DFT results

RPBE//r²SCAN+rVV10 gives the removal of one surface atom as SiBr(g) on Br-exchanged Si(100)-(2×1):H (one H per dimer atom) with 6.8 H per nm² converted to Br (1.18 nm² supercell) (remark: not checked against measurements; an upper bound) a lowest-energy removal cost among the sites examined, any ligands taken off the surface of 4.83 eV.
rev-vdW-DF2//r²SCAN+rVV10 predicts that the removal of one surface atom as AlCl3(g) on AlN(10-10), with one NH2 on each top Al and one H on each top N, after replacing 4.3 NH2 per nm² by Cl (0.93 nm² supercell) (remark: not checked against measurements; an upper bound) has a lowest-energy removal cost among the sites examined, any ligands taken off the surface of 7.67 eV.